{"compound": "low-density amorphous form of SiO₂", "system": "one H2 molecule, lowest-energy interstitial site of one cell, centre 3.05 Å from the nearest pristine host atom, shortest contact with the host H···O 2.75 Å", "method": "PBE0-D3(BJ) on r2SCAN+rVV10 geometries", "remark": "not checked against measurements; the glass is a bond-switching model", "solution energy (from the free gas, negative if bound) [eV]": -0.15}
{"compound": "NH₃ on bare, buckled-dimer Si₀.₅Ge₀.₅(100) with p(2×2) periodicity", "system": "molecular adsorbate, areal density 0.82 nm⁻²", "method": "RPA@PBEsol//r2SCAN+rVV10", "remark": "this method missed its lab check; one random arrangement of the alloy", "adsorption energy (negative if bound) [eV]": -1.44}
{"compound": "clean molybdenum (110) surface", "system": "ethanethiol adsorbed, at a gas pressure of 10 Pa, in a 1.12 nm² simulation cell", "method": "transition-state theory on rev-vdW-DF2//r2SCAN+rVV10", "remark": "this method missed its lab check on desorption", "log10 of the equilibrium fractional coverage by the intact molecule, ignoring reactions (250 °C)": 0.0}
{"compound": "a-Si₃N₄ slab terminated by NH₂ (4.3 nm⁻²) and NH (4.3 nm⁻²)", "system": "reaction N-H* + SiMe2Cl2 → N-SiMe2Cl* + HCl (SiMe2Cl2 = dichlorodimethylsilane), 1.16 nm² supercell", "method": "rev-vdW-DF2//r2SCAN+rVV10", "remark": "r2SCAN+rVV10 missed its lab check on barriers; its edge-sharing tetrahedra may be unusually reactive; one patch of a glass that a learned potential made; the slab has a lower form", "activation barrier (from the adsorbed state) [eV]": 0.58, "transition-state energy (relative to the separated reactants) [eV]": 0.06}
{"compound": "cyclo[CCHCH(O)CHCH] adsorbed on Ru(10-11)", "method": "rev-vdW-DF2", "remark": "this method missed its lab check", "formation energy (against H2O(g), CH4(g) and H2(g)) [eV]": 4.43}
{"compound": "clean copper (111) surface", "system": "HfI4 adsorbed on a full inhibitor layer of ethanol (bound by EtOH → C2H5O* + ½ H2; 4.7 per nm²), less one molecule per cell,, at a gas pressure of 10 Pa, in a 1.48 nm² simulation cell", "method": "transition-state theory on r2SCAN+rVV10", "remark": "not checked against measurements; the inhibitors move aside, over an unknown barrier; with estimated vibrations", "log10 of the equilibrium fractional coverage by the intact molecule, ignoring reactions (250 °C)": 0.0}
{"compound": "clean bixbyite Sc₂O₃(111)", "system": "reaction Sc* + Al(CH3)3(g) → [1 Al in Sc's place]* + Sc(CH3)3(g) at a top Sc atom (originally bonded to 5 O), 1.67 nm² surface cell", "method": "ωB97M-V//r2SCAN+rVV10", "remark": "not checked against measurements", "reaction energy of the conversion [eV]": 3.00}
{"compound": "Ga-doped rutile TiO₂ with 2 Ga replacing Ti and 1 O vacancy per 8 formula units", "system": "(001) film, +2% biaxial misfit strain, most stable of the configurations tested, P1 phase, ideal rutile frame with a ≤ b", "method": "PBEsol on r2SCAN+rVV10 geometries", "remark": "this method missed its lab check", "optical permittivity along a": 5.81, "optical permittivity along b": 5.93, "optical permittivity along c": 6.89}
{"compound": "amorphous InGaZnO4 (cooled at 270 K/ps)", "system": "H atom (neighbours Zn at 1.70 Å (which has 3 O), In at 1.78 Å (4 O); nearest O at 2.50 and 2.57 Å) at interstitial H (charge -1; as H on metal; nearest metals Zn at 1.7 Å, In at 1.8 Å, Ga at 2.5 Å, Zn at 3.3 Å and Zn at 3.3 Å)", "method": "HSE06 on r2SCAN geometries", "remark": "such values missed their lab check, which had only other elements; a learned potential made the glass; usually not the lowest form at this charge", "quadrupole coupling C_Q of ²H [MHz]": 0.083, "field-gradient asymmetry η": 0.14}
{"compound": "gas-phase dissociation MoO2Me⁺ → Mo(O)Me + O⁺", "method": "ωB97M-V//ωB97X-D3(BJ)", "remark": "not checked against measurements", "dissociation energy at 0 K [eV]": 11.51}
{"compound": "breakdown of CCCCC already adsorbed on Si-terminated NbSi₂(101̄2) into CCCC* and adsorbed C", "method": "RPBE//rev-vdW-DF2", "remark": "the surface itself rearranges", "activation barrier from the adsorbed reactant [eV]": 1.44}
{"compound": "gas-phase ion-pair formation e⁻ + AlH2(OSiMe3) → AlH2⁺ + OSiMe3⁻ + e⁻", "method": "r2SCAN-D4//ωB97X-D3(BJ)", "remark": "not checked against measurements", "thermochemical threshold energy at 0 K [eV]": 10.02}